- amorphous oxide of In and Ga in the atomic ratio 1:1, Ga atom (bonded to 4 O at 1.82 to 1.87 Å) (the 2nd highest in coupling of 3 such), defect-free, melt-quenched sample 4: r2SCAN with semicore states (remark: such values missed their lab check; a learned potential made the glass) C_Q(⁷¹Ga) 17.5 MHz
- amorphous InGaZnO₄, Ga atom (bonded to 4 O; 3.69 Å from the defect) at interstitial H (charge -1; as H on metal; nearest metals Zn at 1.7 Å, Zn at 1.7 Å, Zn at 2.6 Å, Zn at 2.8 Å and Zn at 3.3 Å): LAK on r2SCAN geometries (remark: such values missed their lab check; a learned potential made the glass; usually not the lowest form at this charge; includes a lasting rearrangement of the glass) C_Q(⁷¹Ga) -18.5 MHz
- amorphous InGaZnO_x (In/Ga/Zn molar ratio 5/1/3), Ga atom (with a share of the trapped electrons; neighbours O at 1.84, 1.91 and 1.92 Å; nearest metal In at 2.84 Å; 1.83 Å from the defect) at an O vacancy (charge 0; the missing O was bonded to 2 In, 1 Ga and 1 Zn; nearest metals Ga at 1.8 Å, In at 2.1 Å, In at 2.1 Å, Zn at 2.5 Å and Ga at 3.5 Å): HSE06 on r2SCAN geometries (remark: such values missed their lab check; a learned potential made the glass) C_Q(⁷¹Ga) -18.8 MHz, electric field gradient asymmetry parameter 0.58
- amorphous Ga₂O₃, Ga atom (with a share of the trapped electrons; neighbours O at 1.92, 1.95 and 1.97 Å; nearest metal Ga at 2.36 Å; 2.71 Å from the defect) at an O vacancy holding one H (charge -1; as H on metal; the missing O was bonded to 3 Ga; nearest metals Ga at 1.7 Å, Ga at 1.9 Å, Ga at 2.2 Å, Ga at 2.7 Å and Ga at 3.2 Å): DFT (r2SCAN) (remark: such values missed their lab check; a learned potential made the glass; metals trap two of the electrons, and in HSE06 such forms are almost never as stable as charge +1; the sign means little, as η is near 1) C_Q(⁷¹Ga) 18.9 MHz, electric field gradient asymmetry parameter 0.93
- amorphous Ga-Zn oxide (Ga:Zn = 2:1), Ga atom (bonded to 4 O at 1.82 to 1.86 Å) (the higher in coupling of 2 such), defect-free, quenched sample 1: LAK on r2SCAN geometries (remark: such values missed their lab check; a learned potential made the glass) C_Q(⁷¹Ga) 13.1 MHz
- amorphous In-Ga-Zn oxide (In:Ga:Zn = 1:3:2), Ga atom (bonded to 5 O at 1.83 to 2.18 Å), defect-free, quenched sample 3: HSE06 on r2SCAN geometries (remark: such values missed their lab check; a learned potential made the glass) C_Q(⁷¹Ga) 25.3 MHz
- amorphous oxide of Ga and Zn in the atomic ratio 5:1, Ga atom (bonded to 4 O at 1.81 to 1.94 Å), defect-free, melt-quenched sample 1: LAK on r2SCAN geometries (remark: such values missed their lab check; a learned potential made the glass) C_Q(⁷¹Ga) -20.1 MHz
- amorphous InGaZnO_x (In/Ga/Zn molar ratio 1/4/1), Ga atom (bonded to 4 O; to 5 O without the defect; 2.28 Å from the defect) at an O vacancy (charge +2; the missing O was bonded to 3 Ga; nearest metals Ga at 1.8 Å, Ga at 2.1 Å, Ga at 2.3 Å, In at 2.8 Å and Ga at 3.3 Å): HSE06 on r2SCAN geometries (remark: such values missed their lab check; a learned potential made the glass; includes a lasting rearrangement of the glass) C_Q(⁷¹Ga) 18.3 MHz
- amorphous InGaZnO_x (In/Ga/Zn molar ratio 3/1/1), Ga atom (bonded to 4 O at 1.80 to 1.86 Å), defect-free, melt-quenched sample 1: DFT (r2SCAN) (remark: such values missed their lab check; a learned potential made the glass) C_Q(⁷¹Ga) -14.2 MHz, electric field gradient asymmetry parameter 0.65
- amorphous In-Ga-Zn oxide (In:Ga:Zn = 2:1:1), Ga atom (bonded to 5 O; 4.00 Å from the defect) at an O vacancy (charge 0; the missing O was bonded to 2 In and 2 Zn; nearest metals In at 1.3 Å, In at 1.8 Å, Zn at 2.3 Å, Zn at 2.7 Å and Ga at 3.5 Å): HSE06 on r2SCAN geometries (remark: such values missed their lab check; a learned potential made the glass; includes a lasting rearrangement of the glass; the sign means little, as η is near 1) C_Q(⁷¹Ga) -19.7 MHz
- amorphous InGaZnO_x (In/Ga/Zn molar ratio 3/1/2), Ga atom (bonded to 4 O at 1.80 to 1.91 Å), defect-free, melt-quenched sample 6: r2SCAN with semicore states (remark: such values missed their lab check; a learned potential made the glass) C_Q(⁷¹Ga) 27.6 MHz
- amorphous oxide of In and Ga in the atomic ratio 1:5, Ga atom (bonded to 4 O; 3.33 Å from the defect) (the lower in coupling of 2 such) at an O vacancy (charge +2; the missing O was bonded to 3 Ga; nearest metals Ga at 2.0 Å, Ga at 2.1 Å, Ga at 2.5 Å, In at 3.0 Å and Ga at 3.3 Å): HSE06 on r2SCAN geometries (remark: such values missed their lab check; a learned potential made the glass; the sign means little, as η is near 1) C_Q(⁷¹Ga) -18.9 MHz